First-principles data

| formula | system | method | remark | result |
|---|---|---|---|---|
| amorphous InGaZnO4 with an amorphous SiO2 overlayer (model #2) | O atom (bonded to 1 H at 0.97 Å, 1 Ga at 1.83 Å and 1 In at 2.23 Å; bonded to the added H; 2.0 Å into the amorphous InGaZnO4 from the interface) at an O vacancy with added H (charge +3; 2.4 Å into the amorphous InGaZnO4 from the interface) in a stack | r2SCAN ΔSCF on HSE06 geometries | atoms' shifts narrowly missed their lab check; one small model of the interface; includes a wider rearrangement of the stack; an unsure alignment; atoms move off their sites; the passivant doesn't stay bonded at the defect | core-level O 1s binding-energy shift (relative to the same atom without the defect) 1.93 eV |
| decomposition of (CH3)3CNH2* to CH3C(CH2)(CH3)NH2* + H* over Ru(0001) in the presence of coadsorbed cyclopentadienyl (Cp) at 1.9 nm⁻² | simulation cell of 1.59 nm² in the surface plane | r2SCAN+rVV10//rev-vdW-DF2 | the same calculation in rev-vdW-DF2 missed its lab check on clean surfaces' barriers | activation barrier from the adsorbed reactant 0.62 eV |
| one Na atom on suspended single-layer 1H-MoSe2 with a vacancy cluster of one Mo plus its six nearest-neighbour Se atoms | - | r2SCAN+rVV10 | this method missed its lab check; the empty opening is metastable | binding energy (at its deepest site, against the free atom, positive if bound) 3.04 eV; energy relative to the free atom (at the transition state for passing through) -2.68 eV; energy relative to bulk Na (at its deepest site) -1.91 eV; energy relative to bulk Na (at the transition state for passing through) -1.55 eV; energy relative to an adatom on the pristine sheet (at its deepest site) -1.86 eV; energy relative to an adatom on the pristine sheet (at the transition state for passing through) -1.49 eV |
| Cu(hfac)2 adsorbed on Al/Cu-terminated η2-CuAl(001) (axes b < c < a) | hfac: hexafluoroacetylacetonate | rev-vdW-DF2 | this method missed its lab check on binding energies | harmonic free energy of adsorption at 10 Pa (200 °C) -3.73 eV; harmonic free energy of adsorption at 10 Pa (300 °C) -3.41 eV; harmonic free energy of adsorption at 10 Pa (400 °C) -3.10 eV |